{"formula": "NaLiGe₂", "sg": "C2/c, no. 15", "xc": "HSE06@PBE", "calculated VBM–CBM gap [eV]": 0.55}
{"formula": "WSiC₂", "sg": "R3m, no. 160", "xc": "RPBE", "atomic volume [Å³/atom]": 11.9}
{"formula": "HfGe₃O₈", "sg": "P2, no. 3", "xc": "DFT (PBEsol)", "remark": "doubtful", "reciprocal of the direction-averaged inverse hole effective mass [m₀]": 1.874}
{"formula": "Sn2ZrTiO6", "sg": "Pmm2", "xc": "optB88-vdW", "remark": "doubtful", "average electron effective mass [m₀]": 1.35}
{"formula": "PdNiGe2", "sg": "Pmn21", "xc": "DFT (PBEsol)", "unit-cell parameter a [angstrom]": 3.518, "length of lattice vector b [angstrom]": 5.537, "lattice constant c [angstrom]": 5.979, "mass density [g/cm3]": 8.850, "mean NN distance [angstrom]": 2.406, "smallest first-neighbour distance of germanium [angstrom]": 2.398}
{"formula": "Ba₂LaTaO₆", "sg": "R3̄, no. 148", "xc": "DFT (PBE)", "unit-cell parameter a [angstrom]": 6.199, "lattice constant c [angstrom]": 14.94, "mass density [g/cm3]": 6.917, "mean NN distance [angstrom]": 2.205, "smallest first-neighbour distance of oxygen [angstrom]": 2.021, "longest O–neighbour distance in the first coordination sphere [angstrom]": 2.021}
{"formula": "anatase TiO₂", "xc": "GW (G₀W₀@PBE)", "calculated VBM–CBM gap [eV]": 3.58, "expt.": "band gap = 3.2 eV (anatase)"}
{"formula": "HfTi₃N₄", "sg": "Cmmm, no. 65", "case": "(001) biaxial strain, ε_∥ = +2%, ε_⊥ = 0", "xc": "LDA (VWN)", "N(E) within ~0.2 eV of E_F [states/eV per atom]": 0.449}